Crystal	Symmetry	System	Theory	Cleaving energy [J m⁻²]
monoclinic Sn2S3Se	Cm	ultrathin sheet, number of layers: 1	PBE+D3(BJ)	0.33